{"compound": "tetragonal Zn3Pd", "space_group": "I4/mmm, tetragonal", "system": "(100) slab, thickness t = 7.4 Å", "method": "hybrid DFT (HSE06)", "work function Φ [eV]": 4.32}
{"compound": "CaMgYZn", "space_group": "P4mm", "system": "(110) surface, 5.0 Å film", "method": "DFT (PBEsol)", "work function Φ [eV]": 3.08}
{"compound": "rhombohedral Sc2GeS", "space_group": "R-3m, rhombohedral", "system": "(10-10) slab, thickness t = 5.4 Å", "method": "hybrid DFT (HSE06)", "work function Φ [eV]": 3.99}
{"compound": "SrLaO4", "space_group": "Cm", "system": "(010) surface, 8.1 Å film", "method": "DFT (r2SCAN)", "work function Φ [eV]": 4.44}
{"compound": "V2MoPd", "space_group": "P4/mmm", "system": "(110) surface, 4.3 Å film", "method": "r²SCAN+SOC", "work function Φ [eV]": 4.40}
{"compound": "orthorhombic Zn5Pt6Zr", "space_group": "Cmmm, orthorhombic", "system": "(010) slab, thickness t = 6.0 Å", "method": "r²SCAN+SOC", "work function Φ [eV]": 4.73}
{"compound": "hexagonal NiZrGe", "space_group": "P63mc, hexagonal", "system": "(11-20) slab, thickness t = 8.1 Å", "method": "MGGAC", "work function Φ [eV]": 4.17}
{"compound": "Ti3CN2", "space_group": "Cmcm", "system": "(110) surface, 8.0 Å film", "method": "r²SCAN+rVV10", "work function Φ [eV]": 3.68}
{"compound": "Ti4In", "space_group": "Immm", "system": "(010) surface, 5.8 Å film", "method": "hybrid DFT (HSE06)", "work function Φ [eV]": 3.60}
{"compound": "orthorhombic PtCo5Mn6", "space_group": "Immm, orthorhombic", "system": "(001) slab, thickness t = 6.1 Å", "method": "DFT (r2SCAN)", "work function Φ [eV]": 4.40}
{"compound": "half-Heusler PtTbSb", "system": "(110) slab, thickness t = 4.6 Å", "method": "DFT (PBEsol)", "work function Φ [eV]": 3.43}
{"compound": "In2Y3La", "system": "slab model of the (110) surface, thickness ≈ 9 Å, indexed as {10-10} in the underlying hexagonal cell, Pb substituted for the outermost In", "method": "DFT-LDA", "work function Φ [eV]": 3.74}